First-principles data

We ran r2SCAN on SnO2 (P42/mnm) doped on the Sn site at an atomic ratio Bi/(Bi + Sn) = 2.08% (5.7×10²⁰ cm⁻³) (periodic array of neutral dopants, at the undoped r2SCAN lattice, no spin-orbit coupling) (remark: not checked against measurements; its carriers are neither clearly free nor bound) and found that its theoretical E_LUMO − E_HOMO of the doped cell over the sampled k-points is 0.011 eV. When the monoclinic β polymorph of Ga2O3 (C2/m) with Ga-site Ti doping (site fraction 4.17%, dopant density 1.6×10²¹/cm³) (periodic array of neutral dopants, site beside 6 O, at the undoped r2SCAN lattice, site symmetry m, no spin-orbit coupling) is calculated with HSE06 on r2SCAN geometries (remark: not checked against measurements; other states lie between the host-like edges), the theoretical E_LUMO − E_HOMO of the doped cell over the sampled k-points is 1.211 eV. We ran HSE06 on r2SCAN geometries on c-Ge (Fd-3m) at a substitutional C doping level of 6.8×10²⁰ cm⁻³ (atomic fraction 1.56%) (periodic array of neutral dopants, at the undoped r2SCAN lattice, no spin-orbit coupling, conduction band edge taken at L) (remark: not checked against measurements; other states lie between the host-like edges) and found that its theoretical E_LUMO − E_HOMO of the doped cell over the sampled k-points is 0.194 eV. We ran LAK on r2SCAN geometries on 3.0×10²¹ cm⁻³ Te-doped SiC (polytype 4H, P63mc, Si-site dopant fraction 6.25%) (periodic array of neutral dopants, site beside 4 C (quasi-cubic), at the undoped r2SCAN lattice, site symmetry m, no spin-orbit coupling) (remark: not checked against measurements; a negative gap means that bands overlap; its carriers are neither clearly free nor bound) and found that its theoretical E_LUMO − E_HOMO of the doped cell over the sampled k-points is -0.440 eV. We ran TASK on r2SCAN geometries on the monoclinic β polymorph of Ga2O3 (C2/m) with Ga-site Ti doping (site fraction 8.33%, dopant density 3.2×10²¹/cm³) (periodic array of neutral dopants, site beside 6 O, at the undoped r2SCAN lattice, no spin-orbit coupling) (remark: not checked against measurements; other states lie between the host-like edges) and found that its theoretical E_LUMO − E_HOMO of the doped cell over the sampled k-points is 0.402 eV. We ran HSE06 on r2SCAN geometries on C-doped SiGe (F-43m, 6.25% of Si sites substituted, 1.5×10²¹ cm⁻³) (ordered alloy, periodic array of neutral dopants, at the undoped r2SCAN lattice, no spin-orbit coupling) (remark: not checked against measurements; other states lie between the host-like edges) and found that its theoretical E_LUMO − E_HOMO of the doped cell over the sampled k-points is 0.836 eV. We ran LAK on r2SCAN geometries on β-Ga2O3 (C2/m) with Al on 2.5% of the Ga sites (9.5×10²⁰ cm⁻³) (periodic array of neutral dopants, site beside 6 O, at the undoped r2SCAN lattice, site symmetry m, no spin-orbit coupling) (remark: not checked against measurements; another form is close in energy, and other methods may prefer it) and found that its theoretical E_LUMO − E_HOMO of the doped cell over the sampled k-points is 3.254 eV. We ran r2SCAN on 1.0×10²¹ cm⁻³ Ge-doped SiC (polytype 4H, P63mc, C-site dopant fraction 2.08%) (periodic array of neutral dopants, site beside 4 Si (quasi-cubic), at the undoped r2SCAN lattice, site symmetry 3m, no spin-orbit coupling) (remark: not checked against measurements; another form is close in energy, and other methods may prefer it; other states lie between the host-like edges) and found that its theoretical E_LUMO − E_HOMO of the doped cell over the sampled k-points is 2.200 eV. We ran LAK on r2SCAN geometries on monoclinic Ga2O3 (β phase, C2/m) with a substitutional Mo density of 9.5×10²⁰/cm³ (2.5% of the Ga lattice sites) (periodic array of neutral dopants, site beside 6 O, at the undoped r2SCAN lattice, no spin-orbit coupling) (remark: not checked against measurements; other states lie between the host-like edges) and found that its theoretical E_LUMO − E_HOMO of the doped cell over the sampled k-points is 0.730 eV. We ran LAK on r2SCAN geometries on C-doped InP (F-43m, 6.25% of In sites substituted, 1.2×10²¹ cm⁻³) (periodic array of neutral dopants, at the undoped r2SCAN+rVV10 lattice, site symmetry 3m, no spin-orbit coupling) (remark: not checked against measurements; another form is close in energy, and other methods may prefer it) and found that its theoretical E_LUMO − E_HOMO of the doped cell over the sampled k-points is 0.499 eV. When SnO2 (P42/mnm) doped on the Sn site at an atomic ratio Mo/(Mo + Sn) = 2.08% (5.7×10²⁰ cm⁻³) (periodic array of neutral dopants, at the undoped r2SCAN lattice, no spin-orbit coupling) is calculated with LAK on r2SCAN geometries (remark: not checked against measurements; other states lie between the host-like edges), the theoretical E_LUMO − E_HOMO of the doped cell over the sampled k-points is 0.107 eV. We ran HSE06 on r2SCAN geometries on nitrogen-doped Si3Ge (P-4m2) with [N_Ge] = 1.5×10²¹ cm⁻³ (12.5% of that sublattice) (ordered alloy, periodic array of neutral dopants, at the undoped r2SCAN lattice, site symmetry m, no spin-orbit coupling) (remark: not checked against measurements; another form is close in energy, and other methods may prefer it) and found that its theoretical E_LUMO − E_HOMO of the doped cell over the sampled k-points is 0.496 eV. We ran r2SCAN on c-Ge (Fd-3m) at a substitutional Sn doping level of 8.1×10²⁰ cm⁻³ (atomic fraction 1.85%) (periodic array of neutral dopants, at the undoped r2SCAN lattice, no spin-orbit coupling, conduction band edge taken at L) (remark: not checked against measurements; other states lie between the host-like edges) and found that its theoretical E_LUMO − E_HOMO of the doped cell over the sampled k-points is 0.368 eV. We ran TASK on r2SCAN geometries on the 4H polytype of SiC (P6₃mc) in which germanium occupies 0.781% of the silicon sites (3.8×10²⁰ dopants per cm³) (periodic array of neutral dopants, site beside 4 C (hexagonal), at the undoped r2SCAN lattice, site symmetry 3m, no spin-orbit coupling) (remark: not checked against measurements; another form is close in energy, and other methods may prefer it) and found that its theoretical E_LUMO − E_HOMO of the doped cell over the sampled k-points is 2.954 eV. When 3.0×10²¹ cm⁻³ N-doped SiC (polytype 4H, P63mc, Si-site dopant fraction 6.25%) (periodic array of neutral dopants, site beside 4 C (quasi-cubic), at the undoped r2SCAN lattice, site symmetry m, no spin-orbit coupling) is calculated with HSE06 on r2SCAN geometries (remark: not checked against measurements; another form is close in energy, and other methods may prefer it), the theoretical E_LUMO − E_HOMO of the doped cell over the sampled k-points is 0.745 eV. We ran TASK on r2SCAN geometries on 4H-SiC (P63mc) with Sn on 1.56% of the C sites (7.6×10²⁰ cm⁻³) (periodic array of neutral dopants, site beside 4 Si (hexagonal), at the undoped r2SCAN lattice, site symmetry 3m, no spin-orbit coupling) (remark: not checked against measurements; another form is close in energy, and other methods may prefer it; other states lie between the host-like edges) and found that its theoretical E_LUMO − E_HOMO of the doped cell over the sampled k-points is 1.683 eV.